DFT results

## clean a-Al₂O₃ slab, surface Al atom (bonded to 3 O, and to C of the adsorbate; 0.1 Å below the adsorbate-free surface's top heavy atom) beside reacted ZnEt2 (split into C2H5Zn (on O) and C2H5 (on Al)), coverage 0.90 per nm²
r2SCAN+rVV10 results
remark: one small patch, and a learned potential made the glass; other products may be lower
shortest Al–O bond: 1.77 angstrom
largest bonded Al–O distance: 1.84 angstrom
distance from surface Al to the bonded C atom of the adsorbate: 1.98 angstrom